DFT results

Ca2RuRhN2 [Pmmm] / PET-MAD-S 1.6 (machine-learned potential) / max. Γ phonon freq. (computed cell): 831.4 cm-1
MnNi2Pt9 [P-3m1] / r²SCAN (remark: doubtful: the result may have an error that comes from the set-up or the analysis) / max. Γ phonon freq. (computed cell): 216.4 cm-1